DFT results

r²SCAN run on Ni2CrS4 (Imma) finished: magnetic moment = 0.30 μB/atom
HSE06 run on alpha-strontium metasilicate finished: magnetic moment = 0.00 μB/atom
r²SCAN run on MoZn7 (Fm-3m) finished: magnetic moment = 0.00 μB/atom
r2SCAN+rVV10 run on Tl2HgSnTe4 (I-42m) finished: magnetic moment = 0.00 μB/atom
r2SCAN+rVV10 run on KLiS (P4/nmm) finished: magnetic moment = 0.00 μB/atom
r²SCAN run on zinc diselenide (P-421m) finished: magnetic moment = 0.00 μB/atom
r²SCAN run on arsenopyrite-type RuSbTe finished: magnetic moment = 0.00 μB/atom
r²SCAN run on CaPd3 (Pm-3m) finished: magnetic moment = 0.00 μB/atom